| compound | symmetry | method | result |
|---|---|---|---|
| KSF₅ | Pnma | r²SCAN | conduction-band density-of-states effective mass 1.4 m0; NC (300 K) 4.3e+19 per cm³; gap to the next-higher conduction band 0.45 eV; hole effective mass mh* 13 m0; mdh* 15 m0; effective valence band density of states (300 K) 1.4e+21 per cm³ |
| Ba3Sc2(PO4)4 | P21/c | r²SCAN | conduction-band density-of-states effective mass 12 m0; NC (300 K) 1.1e+21 per cm³; gap to the next-higher conduction band 0.00 eV; hole effective mass mh* 12 m0; mdh* 9.9 m0; effective valence band density of states (300 K) 7.9e+20 per cm³ |
| KEuHgBi | F4̄3m | r2SCAN+rVV10 | conduction-band density-of-states effective mass 0.90 m0; NC (300 K) 2.1e+19 per cm³; energy separation to the next conduction band of the same spin 0.89 eV; separation between the spin-up and spin-down conduction band minima 0.28 eV; hole effective mass mh* 0.85 m0; mdh* 4.5 m0 |
| K₂TlNbO₄ | Fmm2 | r²SCAN | conduction-band density-of-states effective mass 2.8 m0; NC (300 K) 1.2e+20 per cm³; gap to the next-higher conduction band 1.01 eV; hole effective mass mh* 2.1 m0; mdh* 2.2 m0; effective valence band density of states (300 K) 7.9e+19 per cm³ |
| N₂S₃Cl₂ | P2₁ | r2SCAN+rVV10 | conduction-band density-of-states effective mass 3.2 m0; NC (300 K) 1.5e+20 per cm³; gap to the next-higher conduction band 0.04 eV; hole effective mass mh* 2.4 m0; mdh* 3.2 m0; effective valence band density of states (300 K) 1.4e+20 per cm³ |
| Ta3NbV4O20 | Pm | r²SCAN | conduction-band density-of-states effective mass 0.80 m0; NC (300 K) 1.8e+19 per cm³; gap to the next-higher conduction band 0.05 eV; hole effective mass mh* 2.8 m0; mdh* 4.8 m0; effective valence band density of states (300 K) 2.6e+20 per cm³ |
| C₁₇H₁₄N₄S | P2₁ | r2SCAN+rVV10 | conduction-band density-of-states effective mass 4.7 m0; NC (300 K) 2.6e+20 per cm³; gap to the next-higher conduction band 0.05 eV; hole effective mass mh* 2.1 m0; mdh* 2.4 m0; effective valence band density of states (300 K) 9.6e+19 per cm³ |
| Ag₃PdSc₃O₈ | C2/m | r²SCAN | conduction-band density-of-states effective mass 2.6 m0; NC (300 K) 1.1e+20 per cm³; gap to the next-higher conduction band 0.82 eV; hole effective mass mh* 2.8 m0; mdh* 4.6 m0; effective valence band density of states (300 K) 2.5e+20 per cm³ |
| Rb₂CaThTe₄ | P2/m | r2SCAN+rVV10 | conduction-band density-of-states effective mass 1.0 m0; NC (300 K) 2.7e+19 per cm³; gap to the next-higher conduction band 0.80 eV; hole effective mass mh* 0.99 m0; mdh* 1.2 m0; effective valence band density of states (300 K) 3.4e+19 per cm³ |
| Mn₂SiF₈ | C2/m | r2SCAN+U | conduction-band density-of-states effective mass 0.54 m0; NC (300 K) 1e+19 per cm³; energy separation to the next conduction band of the same spin 0.83 eV; hole effective mass mh* 13 m0; mdh* 19 m0; effective valence band density of states (300 K) 2.1e+21 per cm³ |
| SrNiSi2O6 | C2/c | r2SCAN+U | conduction-band density-of-states effective mass 22 m0; NC (300 K) 2.5e+21 per cm³; energy separation to the next conduction band of the same spin 0.00 eV; hole effective mass mh* 7.1 m0; mdh* 5.0 m0; effective valence band density of states (300 K) 2.8e+20 per cm³ |
| NaPbP₃O₉ | P1̄ | r²SCAN | conduction-band density-of-states effective mass 2.6 m0; NC (300 K) 1.1e+20 per cm³; gap to the next-higher conduction band 0.38 eV; hole effective mass mh* 4.2 m0; mdh* 6.0 m0; effective valence band density of states (300 K) 3.7e+20 per cm³ |
| InF₃ | Pnma | r²SCAN | conduction-band density-of-states effective mass 0.50 m0; NC (300 K) 9e+18 per cm³; gap to the next-higher conduction band 2.24 eV; hole effective mass mh* 3.8 m0; mdh* 11 m0; effective valence band density of states (300 K) 8.8e+20 per cm³ |
| C₆H₁₈Cl₂MnN₁₈O₄ | P3 | r2SCAN+rVV10 | conduction-band density-of-states effective mass 11 m0; NC (300 K) 9.6e+20 per cm³; energy separation to the next conduction band of the same spin 0.00 eV; separation between the spin-up and spin-down conduction band minima 0.40 eV; mdh* 24 m0; effective valence band density of states (300 K) 3e+21 per cm³ |
| C₆H₂F₄ | P2₁/c | r2SCAN+rVV10 | conduction-band density-of-states effective mass 6.4 m0; NC (300 K) 4e+20 per cm³; gap to the next-higher conduction band 0.00 eV; hole effective mass mh* 4.0 m0; mdh* 11 m0; effective valence band density of states (300 K) 9.4e+20 per cm³ |
| BaBiAlS₄ | P2₁/m | r2SCAN+rVV10 | conduction-band density-of-states effective mass 1.5 m0; NC (300 K) 4.8e+19 per cm³; gap to the next-higher conduction band 0.28 eV; hole effective mass mh* 1.2 m0; mdh* 2.8 m0; effective valence band density of states (300 K) 1.2e+20 per cm³ |
| Cs₂Cu₂USe₄ | C2/m | r2SCAN+rVV10 | conduction-band density-of-states effective mass 7.4 m0; NC (300 K) 5.1e+20 per cm³; energy separation to the next conduction band of the same spin 0.23 eV; hole effective mass mh* 1.8 m0; mdh* 4.3 m0; effective valence band density of states (300 K) 2.2e+20 per cm³ |
| La4Hf3O12 | P-1 | r²SCAN | conduction-band density-of-states effective mass 1.2 m0; NC (300 K) 3.4e+19 per cm³; gap to the next-higher conduction band 0.22 eV; hole effective mass mh* 4.9 m0; mdh* 8.3 m0; effective valence band density of states (300 K) 6e+20 per cm³ |
| TlInVBr₆ | P3̄1c | r2SCAN+U+rVV10 | conduction-band density-of-states effective mass 1.5 m0; NC (300 K) 4.7e+19 per cm³; energy separation to the next conduction band of the same spin 0.00 eV; hole effective mass mh* 16 m0; mdh* 11 m0; effective valence band density of states (300 K) 9.2e+20 per cm³ |
| K7O2ICl2 | I4/mmm | r2SCAN+rVV10 | conduction-band density-of-states effective mass 0.53 m0; NC (300 K) 9.6e+18 per cm³; gap to the next-higher conduction band 1.05 eV; hole effective mass mh* 1.9 m0; mdh* 5.3 m0; effective valence band density of states (300 K) 3.1e+20 per cm³ |
| C₁₆H₁₁BrN₂O₃ | P1̄ | r2SCAN+rVV10 | conduction-band density-of-states effective mass 9.6 m0; NC (300 K) 7.5e+20 per cm³; gap to the next-higher conduction band 0.05 eV; hole effective mass mh* 4.0 m0; mdh* 3.7 m0; effective valence band density of states (300 K) 1.8e+20 per cm³ |
| CuPuH₂Cl₈ | P1̄ | r2SCAN+rVV10 | conduction-band density-of-states effective mass 5.5 m0; NC (300 K) 3.3e+20 per cm³; energy separation to the next conduction band of the same spin 0.01 eV; separation between the spin-up and spin-down conduction band minima 1.19 eV; hole effective mass mh* 4.6 m0; mdh* 4.5 m0 |
| MnTiO₃ | P1̄ | r2SCAN+U | conduction-band density-of-states effective mass 7.8 m0; NC (300 K) 5.4e+20 per cm³; energy separation to the next conduction band of the same spin 0.00 eV; hole effective mass mh* 4.4 m0; mdh* 7.9 m0; effective valence band density of states (300 K) 5.5e+20 per cm³ |
| Na₂TiO₃ | C2/c | r²SCAN | conduction-band density-of-states effective mass 4.3 m0; NC (300 K) 2.3e+20 per cm³; gap to the next-higher conduction band 0.33 eV; hole effective mass mh* 2.7 m0; mdh* 2.9 m0; effective valence band density of states (300 K) 1.3e+20 per cm³ |